Task: estimate the RPBE on r²SCAN+rVV10 geometries result for Re single atom on pristine GaS monolayer, free-standing (remark: the same calculation in r2SCAN+rVV10 missed its lab check; may not be converged; a second code binds it more weakly; the highest hop lies on one face, not in the crossing).
Answer: ETS (through-sheet penetration, free atom = 0) 0.38 eV